crystal; space group; case; theory; remark; result
zinc-blende GaSb; F-43m; Sb vacancy; r2SCAN; "v_Sb(-1) can rearrange into a lower defect; v_Sb(-2) can rearrange into a lower defect; v_Sb can rearrange into a lower defect; at or just beyond a band edge in HSE06"; (2-/-) double acceptor level above the valence band 0.61 eV
La3CuGeS7; P6_3; H_{i} defect; HSE06; -; "(-/+) transition level above the valence band 1.56 eV; (-/+) transition level below the conduction band 1.14 eV"
ferroelectric LiNbO3; -; C_{O} defect; HSE06; further charges may be stable; "(2-/4+) transition level above the valence band 3.50 eV; (2-/4+) transition level below the conduction band 1.63 eV"
ZnWO3F2; Cmcm; W_{Zn} defect; HSE06; further charges may be stable; "(3+/4+) transition level above the valence band 2.70 eV; (3+/4+) transition level below the conduction band 2.34 eV; (2+/3+) triple donor level above the valence band 3.45 eV; (2+/3+) triple donor level below the conduction band 1.59 eV; (+/2+) double donor level above the valence band 3.68 eV; (+/2+) double donor level below the conduction band 1.36 eV"